DFT results

Sn12CuAu6 in R-3 was studied in PBEsol, where its lowest optical phonon frequency at Γ (imaginary shown as negative) equals 41.43 cm^-1. A neutral Sb vacancy defect in Al2GaInSb4 in P-42m (32-atom supercell) was studied in r²SCAN, where its average displacement of first-nearest-neighbor atoms away from the defect site equals -0.498 angstrom and its largest displacement magnitude among host-lattice atoms equals 2.924 angstrom. Cd-site Au (site 1 of 2) in ordered Mg0.625Cd0.375S in P-4 (1-in-6 replacement) was studied in r²SCAN, where its substitution energy equals 2.9 eV. Pt-site Zn in InPdPtY in F-43m (1-in-8 replacement) was studied in r²SCAN, where its DOS within ~0.4 eV of E_F equals 0.449 states/eV per atom. The neutral H interstitial in AlAu2 in I4_1/amd (30-atom supercell) was studied in PBEsol, where its DOS within ~0.4 eV of E_F equals 0.289 states/eV per atom. LaRh4Sn6 in I-42m was studied in PBEsol, where its calculated E_gap equals 0.0 eV. Within PBEsol, a (100)-oriented surface of In2AgNi in Imm2 (d_slab = 8.8 Å) is found to have a work function φ of 4.1 eV. SnCd2S4 in I-42m was studied in PBEsol, where its volume per atom equals 26 Å³ per atom.